First-principles data

Compound  Case  Theory  Remark  Total spin moment per cell [Bohr magnetons]
gamma′-Co4N  Cd_Co defect (12-fold site), 1 in 32  DFT (r2SCAN)  doubtful  51.73